Calculated properties

With vdW-DF-C09, we obtain for MgCdZnHgSe4 in #25 ((1,1) superlattice) a me* of 0.08 m₀.
With DFT-r2SCAN, we obtain for YBiIn2O6 in P-6m2 (2 + 2 superlattice) a me* of 0.50 m₀.
With DFT-r2SCAN, we obtain for V2CoIrNi2Si6 in #7 ((2,2) superlattice) (remark: doubtful) a me* of 3.48 m₀.
Calculations on SrCaMgH6 in #164 ((2,2) superlattice) with DFT-HSE06 (remark: doubtful) yield a me* of 0.44 m₀.